Calculated properties

According to optB88-vdW//rev-vdW-DF2, the reaction Ru(C6H6)(chd)* → Ru(chd)* + C6H6* on Ru(0001) precovered with 7.5 H per nm² (1.59 nm² cell, chd: 1,3-cyclohexadiene) (remark: the same calculation in rev-vdW-DF2 missed its lab check on clean surfaces' barriers; the path may rise further; only an estimate, as no saddle converged) has an activation barrier relative to the adsorbed reactant of 0.93 eV.
According to rev-vdW-DF2, CH$_{3}$OH* → CH$_{3}$* + OH* on Al/Co-terminated CoAl(110) (remark: this method missed its lab check; the program warned about an electronic state) has an activation barrier relative to the adsorbed reactant of 1.21 eV and an E$_{a}$,app (from the gas-phase reactant) of 0.60 eV.